Formula; Space group; System; measured; Functional; Computed minimum direct energy gap [eV]
rubidium fluoride (RbF); Pm-3m, #221; -; RbF (Fm-3m): band gap 10.0 eV (approximate value); PBE0; 8.672
chalcopyrite NaPN2; I-42d, #122; (001) biaxial strain, ε_∥ = -2.4%, ε_⊥ = 0; -; GGA-PBE; 4.831
lithium tellurite (Li2TeO3); Cc, #9; (100) in-plane biaxial strain of -1%; -; DFT-LDA; 3.082
HfSnO4 (hafnium tin oxide); P21/c, #14; -; -; HSE06@PBE; 4.040